DFT results

formula	space group	system	method	remark	result
α-cristobalite SiO2(101) surface with 4.9 single silanol groups per nm²	-	loss peak (mostly the O-C stretch of CH3 bonded to O) in the infrared difference spectrum (after less before, reacting groups only, field normal to the surface, 20 cm-1 line width) of the step O-Hf(OMe)3* + H2O → O-Hf(OH)(OMe)2* + MeOH (earlier: Hf(OMe)4 monomer binds at O-H and loses OMe as MeOH), supercell cross-section 1.6 nm²	r2SCAN+rVV10	such values missed their lab check in r2SCAN+rVV10; the product may have lower forms	harmonic normal-mode frequency 1200 1/cm
4H-SiC	P63mc	P on Si's site next to a vacancy of Si, in its lowest form at each charge	r2SCAN	the spin is unsure; its two charges lie on unlike sites or axes; not checked against measurements	E(−/0) - E_VBM 1.42 eV; linear pressure coefficient of ε(0/-1) − E_VBM 4 meV/GPa; pressure coefficient of the energy separation from the (0/-1) level up to the CBM -2 meV/GPa
bare α-Al2O3(0001)	-	top Al atom (originally bonded to 3 O) carrying 3 Cl and 2 CH3CN (the surface has 3 H on its O atoms), 1.37 nm² cell	r2SCAN+rVV10	a state may be metastable; crowded by its periodic images	Bader charge of the Al atom 2.54 e; Σq_Bader over the ligands -2.53 e; Al atom outward displacement 3.13 Å; remaining surface coordination of the Al atom, ligands excluded 0
atomic Si on Si-precovered Rh(211) (4.5 Si/nm²)	-	cell cross-section 1.78 nm^2	rev-vdW-DF2	this method missed its lab check on clean surfaces	ΔE_form (ref. SiH4(g) and H2(g)) -1.73 eV
non-crystalline In-Zn oxide of metal composition In:Zn = 1:1	-	O atom (bonded to 2 In and 2 Zn at 1.94 to 2.30 Å), quenched sample no. 6, free of defects	r2SCAN	such values missed their lab check; a learned potential made the glass	C_Q(¹⁷O) 1.58 MHz; EFG asymmetry parameter η 0.73
Nb in place of one Cu atom 1.8 Å below the Cu(100) surface	-	-	BEEF-vdW on rescaled rev-vdW-DF2 geometries	the same calculation in rev-vdW-DF2 missed its lab check on pure metals	substitution energy of Nb for Cu relative to bulk Nb and bulk Cu 1.10 eV; energy of segregation from the corresponding site 5.4 Å deep to this site (negative if favorable) -0.04 eV
Nb3 adsorbed on clean wurtzite ZnO(10-10)	-	lowest total energy among the structures sampled, no cluster-surface reaction	PBEsol	the same calculation in r2SCAN+rVV10 missed its lab check; rests on an intact structure that is metastable against reacting with the surface; the program warned about an electronic state	average binding energy per atom of the supported cluster, free-atom reference (positive = bound) 5.73 eV
rutile-structured SnO2 (110) surface without adsorbates	-	etch step *OH + *OH → *O + H2O(g) (H2O forming from OH and a neighbouring OH; once the site has reacted with 2 HCl), supercell cross-section 1.29 nm²	transition-state theory on r2SCAN+rVV10	not checked against measurements; sensitive to the slab's thickness; the initial surface may have a lower form; the products lie above the transition state	barrier-crossing rate constant at 25 °C, expressed as log10(k/s⁻¹) -24.6; barrier-crossing rate constant at 250 °C, expressed as log10(k/s⁻¹) -8.2; barrier-crossing rate constant at 600 °C, expressed as log10(k/s⁻¹) 0.5
adsorbate-free Ta (110) facet	-	C atom (in C2H5; bonded to 2 H and C, and to 3 Ta of the surface) of reacted ZnEt2 (split into C2H5Zn (on Ta) and C2H5 (on Ta)), surface coverage 0.81 nm⁻²	PBEsol ΔSCF on r2SCAN+rVV10 geometries	not checked against measurements; other products may be lower	core-level C 1s binding-energy shift (relative to C bonded to 2 H, C and Zn in gaseous ZnEt2, after adding the adsorbate-free surface's work function) -0.07 eV
RuAl/Hf0.5Zr0.5O2/RuAl capacitor (polar Pca2_1 (001) film, (110) electrodes, short-circuited)	-	8 cation planes, ordered alloy, CsCl-type RuAl matched to film, abrupt, single domain, P from cubic fluorite, O added at 1/2 per outermost cation at the top interface, polarized away from the top interface	r2SCAN+rVV10	the same calculation in HSE06 missed its lab check	φBn at the interface where P points from the electrode into the film 1.66 eV; electron Schottky barrier height with polarization pointing toward the interface 1.69 eV; φBp at the interface where P points from the electrode into the film 2.96 eV; hole barrier height for polarization directed toward the interface 2.93 eV
a free-standing (0001) film of 7 cation layers cut from wurtzite (P63mc) AlN	-	2×2 cell, with 3 × (OH⁻ added on the positive face and H⁺ added on the negative face), doped with 1 In for Al per 33 Å² cell, dopants in the outermost cation layer at the polarization's negative face	one-shot HSE06 on r2SCAN+rVV10 orbitals and geometries	not checked against measurements; sensitive to the arrangement of H; the k-mesh can miss a band edge	ionization potential of the positively poled surface 6.02 eV; E_vac − E_VBM at the negative polar surface 4.14 eV; depth of the conduction band minimum below the vacuum level of the positive polar face 2.81 eV; electron affinity (negative polarization face) 0.92 eV; calculated band gap (counting any surface states) 3.22 eV
reaction Ru(EtCp)2* → Ru(cyclo[C(CH2CH3)CCHCHCH])(EtCp)* + H* on Ru(10-15) precovered with 1.2 (EtCp) per nm²	-	cell cross-section 1.69 nm^2	r2SCAN+rVV10//rev-vdW-DF2	the same calculation in rev-vdW-DF2 missed its lab check on clean surfaces' barriers; an adsorbate's ring lies on the surface, and has nearly left its metal; an adsorbed state may be short-lived	Ea from the adsorbed reactant 0.48 eV